DFT results

Formula  Symmetry  Case  Functional  Remark  Result
Ge4 S1 Se3  P1̄  Y_Ge center, an ordered alloy, on the 2i site with 1 S + 2 Se neighbours at a mean 2.53 Å  HSE  a further charge may be stable; this method missed its lab check  q_max (stable charge states) 1 e; lowest thermodynamically stable charge state 0.00 e
rutile TiO2 with 1 La for Ti and 1 Cl for O in 16 formula units  -  lowest arrangement found, stress-free, space group Cm, the ideal rutile cell's axes a ≤ b  r²SCAN+rVV10  not checked against measurements; the rutile cell can't hold a distortion that may lower it; functionals disagree on whether it's polar; its symmetry isn't settled; undoped rutile TiO2 comes out much too soft; includes local shifts around the defects  average Ti polar off-centering along a 0.094 Å; b component of the average Ti polar displacement 0.094 Å; mean polar off-centring of titanium along the c axis 0.014 Å
amorphous In-Ga oxide (In:Ga = 3:1)  -  O atom (bonded to 1 In and 2 Ga at 1.86 to 2.24 Å), defect-free, quenched sample 6  r²SCAN with semicore states  such values missed their lab check; a learned potential made the glass  electric quadrupole coupling constant C_Q of the O-17 nucleus 3.86 MHz
supported 2-atom Sb cluster on hydroxylated m-HfO₂(1̄11) bearing 2.3 terminal and 2.3 bridging OH groups per square nanometre  -  unreacted with the surface  HSE06+D3(BJ)//r²SCAN+rVV10  the same calculation in r2SCAN+rVV10 missed its lab check  energy of the non-flat (heaped or upright) geometry referenced to the flat-lying geometry 0.64 eV
the reaction Ru(acac)2(CO)2* → Ru(acac)2(CO)* + CO* on Al-terminated RuAl(100) precovered with 14.9 Al per nm²  -  1.61 nm² cell, acac: acetylacetonate  harmonic transition-state theory on rev-vdW-DF2  this method missed its lab check on clean surfaces' barriers; the program warned about an electronic state; an adsorbed state may be short-lived; the layer is metastable; may be too fast, as any rise to the separated fragments isn't counted  log10 of the forward rate coefficient in s⁻¹ at 200 °C 3.3; log10 of the forward rate coefficient in s⁻¹ at 300 °C 5.0; log10 of the forward rate coefficient in s⁻¹ at 400 °C 6.3
amorphous Ga-Zn-O with Ga:Zn = 1:1  -  O atom (bonded to 3 Ga at 1.86 to 1.90 Å), defect-free, quenched sample 6  r²SCAN with semicore states  such values missed their lab check; a learned potential made the glass  electric quadrupole coupling constant C_Q of the O-17 nucleus 5.75 MHz
(2×2)-O_fcc/Ir(111) at θ_O = 0.25  -  surface O atom (bonded to Ir, and to Ti of the adsorbate; 0.7 Å above the adsorbate-free surface's top heavy atom) beside intact adsorbed TiF4, coverage 0.98 per nm²  RPBE ΔSCF on r²SCAN+rVV10 geometries  its lab check passed, but had no case like this; partly dissociated, with a bond stretched by over 18%; a bond of the surface opens  O 1s core-level binding energy (CLBE, Fermi-level reference, aligned to one measured peak) 529.21 eV
single interstitial In atom in a-Ta₂N  -  relaxed from the largest voids, mean over sites  PBEsol on r²SCAN geometries  not checked against measurements; a learned potential made the glass  solution energy referenced to bulk In 1.27 eV
RuTi  Pm-3m  Zn on Ru's site, rich limits set by the pure elements or spontaneous vacancies, ignoring other compounds  optB86b-vdW on r²SCAN geometries  not checked against measurements  solution energy of Zn under Ru-rich conditions, relative to bulk Zn 1.37 eV; solution energy of Zn under Ti-rich conditions, relative to bulk Zn -0.16 eV
BAs (space group F-43m) doped with Se to 2.3×10²¹ cm⁻³ (6.25% substitution of As)  -  periodic array of neutral dopants, at the undoped r2SCAN lattice, no spin-orbit coupling  LAK on r²SCAN geometries  the same calculation in HSE06 missed its lab check  calculated Δ(EC − EV) of the pristine host with the same density n of jellium-compensated electrons -0.019 eV; electron optical mass in the jellium-doped pure host at equal carrier density 0.419 m₀; bare plasma frequency ωp of the dopant-free host with equally many electrons in jellium 2.74 eV
Al1 Ga3 P4  P4̄3m  Se_P center, an ordered alloy, with the pure elements as reservoirs  r²SCAN with HSE06 band edges  not checked against measurements  ΔHf (EF = E_VBM + Eg/2) 0.00 eV; q minimizing the formation energy E_f(q) at EF = Eg/2 above the VBM 1 e
dissociation of adsorbed SiH₄ into SiH₃* and H* on Si-terminated MoSi₂(112) (tetragonal phase) bearing 9.7 CO per nm²  -  1.24 nm² cell  r²SCAN+rVV10//rev-vdW-DF2  the same calculation in rev-vdW-DF2 missed its lab check on clean surfaces' barriers; the surface itself rearranges; an adsorbed state may be short-lived; the layer has a lower arrangement that the search missed; may include a further rebuilding of the surface; the top lies below the separated reactants or products  reaction barrier measured from the adsorbed reactant 1.02 eV